Computed values

When a (11-20)-oriented SrCeO3 surface in P3m1 (3.9 Å slab) is calculated with HSE06, the conduction band minimum below the vacuum level is 1.65 eV.